Computed values

- Ca1 Pd1 Pt8 Sr2 (space group C2/m), Sr(i)^0, supercell of 36 atoms: r2SCAN+SOC density of states within about 0.4 eV of the Fermi level 0.564 states/eV per atom
- P1 S8 V4 (space group F-43m): DFT (LDA) density of states within about 0.4 eV of the Fermi level 0.659 states/eV per atom, spin polarisation near the Fermi level -0.69 %, largest spin moment on one atom 0.100 μB
- A15 Mo3Ge, Nb(Ge), Nb doping level: 25%: optPBE-vdW density of states within about 0.4 eV of the Fermi level 0.592 states/eV per atom
- Co1 V5 (space group Cmmm), C(i)^0, supercell of 36 atoms: HISS density of states within about 0.4 eV of the Fermi level 0.583 states/eV per atom
- Hf1 Se2 Sn1 Te2 (space group P-3m1): OFR2 density of states within about 0.4 eV of the Fermi level 0.165 states/eV per atom
- Au1 P8 Pd3 (space group R-3), S(P) (next to 1 P and 3 Pd), S doping level: 12.5%: TASK density of states within about 0.4 eV of the Fermi level 0.376 states/eV per atom
- ordered TiIn1.5Al1.5 (space group Pmmm): DFT (PBEsol) density of states within about 0.4 eV of the Fermi level 0.660 states/eV per atom
- Cr1 Ta2 (space group I4/mmm), Sb(Cr), 1 of 9 replaced: DFT (r2SCAN) density of states within about 0.4 eV of the Fermi level 0.835 states/eV per atom
- Pt3 Se10 Sn1 Zr1 (space group P3m1), V(Pt)^0 (site 2 of 3), supercell of 45 atoms: optB88-vdW density of states within about 0.4 eV of the Fermi level 0.319 states/eV per atom
- ordered Hf0.5Ti0.5Se1.5Te0.5 (space group Pm): r2SCAN+D3(BJ) density of states within about 0.4 eV of the Fermi level 0.260 states/eV per atom
- Al1 Ir3 Rh3 Ti1 (space group Fmmm): hybrid DFT (HSE06) density of states within about 0.4 eV of the Fermi level 0.510 states/eV per atom, energy of mixing from Ir3Rh3Al2 and Ir3Rh3Ti2 in the Pmmm structure -19.87 meV/atom
- Bi5 S8 (space group F-43m), V(S)^0 (4-fold site), supercell of 26 atoms: DFT (PBEsol) density of states within about 0.4 eV of the Fermi level 0.027 states/eV per atom
- In3 Zn2 (space group P63/mmc): hybrid DFT (HSE06) density of states within about 0.4 eV of the Fermi level 0.338 states/eV per atom
- ordered WGe0.2Si1.8 (space group I4mm), Nb(W) (site 1 of 5), Nb doping level: 5%: r2SCAN+SOC density of states within about 0.4 eV of the Fermi level 0.143 states/eV per atom
- Au1 Nb6 Ni1 (space group Pm-3), V(Nb)^0, supercell of 32 atoms: DFT (PBEsol) density of states within about 0.4 eV of the Fermi level 1.084 states/eV per atom
- C7 Hf8 N1 Zr2 (space group P1), short dopant–dopant distance: DFT (PBEsol) density of states within about 0.4 eV of the Fermi level 0.298 states/eV per atom